First-principles data

Task: estimate the r2SCAN result for Ga2SiS (I-42d).
Answer: 4s orbital population per Ga atom (occupied states) 1.1, gallium 4s band centre (filled states only, valence band top at zero) -6.43 eV, 4p orbital population per Ga atom (occupied states) 1.8, 3p orbital population per Si atom (occupied states) 3.0, silicon 3p band centre (filled states only, valence band top at zero) -2.27 eV and 3p orbital population per S atom (occupied states) 4.5

Q: What does r2SCAN+rVV10 give for KPH2Cl8 (P-1)?
A: The cell volume per atom is 22.1 Å³ per atom.

Q: What does r2SCAN give for Rh4Ga3Si (I4/mmm)?
A: The bare intraband plasma frequency ħω_p is 5.90 eV, the smallest principal value of unscreened ħω_p is 5.06 eV, the energy of the lowest plasmon mode is 19.95 eV, the solar absorptance of an opaque sample is 43 %, the T_vis of a 10 nm film is 30 % and the hyperbolic spectral bandwidth Δ(ħω) is 0.00 eV.

Q: What does r2SCAN+U give for Na3Cr3MoO8 (C2/m)?
A: The E above hull is 52 meV atom⁻¹ and the calculated density is 4.44 g/cm3.

Task: estimate the r2SCAN result for BaSr2RuO6 (P2_1/c).
Answer: magnetic moment on the ruthenium atom 1.10 Bohr magnetons

Task: estimate the r2SCAN+rVV10 result for C15H9NO4 (P-1).
Answer: 2p orbital population per C atom (occupied states) 2.7, carbon 2p band centre (filled states only, valence band top at zero) -5.02 eV, 1s orbital population per H atom (occupied states) 0.7, hydrogen 1s band centre (filled states only, valence band top at zero) -5.94 eV, 2p orbital population per O atom (occupied states) 4.4 and oxygen 2p band centre (filled states only, valence band top at zero) -4.13 eV

Task: estimate the r2SCAN result for La5MgSn3 (P6_3/mcm).
Answer: NN La–Sn separation 3.28 Å, NN La–Mg separation 3.40 Å and shortest La–La bond length 3.43 Å

Q: What does r2SCAN+rVV10 give for BiInS (C2/m)?
A: The pressure derivative of the band gap is -143 meV/GPa, the calculated volume deformation potential of the band gap a_V is 2.42 eV, the calculated direct band gap deformation potential ∂E_g,dir/∂ln V is 2.37 eV and the inverse volume compressibility is 16.9 GPa.